alpha-cristobalite SiO₂ (101) surface carrying 4.9 × 10¹⁴ single silanols/cm², band of the Si-O stretch of OH bonded to Si (mixed with the bend of OH bonded to Si; motion of the slab's own bonds; the lower in wavenumber of 2 such; one mode per cell) at the reacting site after the step Hf-O-H* + SiMe3(NMe2) → Hf-O-SiMe3* + HNMe2 (earlier: HfCl4 binds at O-H and loses Cl as HCl, then H2O replaces the grafted group's Cl with OH, releasing HCl (three times)), simulation cell of 1.6 nm² by GGA-PBEsol (remark: not checked against measurements; another conformer than in r2SCAN+rVV10; a dipole slope is far from the other methods'; the product may have lower forms) → surface-normal component of the infrared intensity per cell 25 km/mol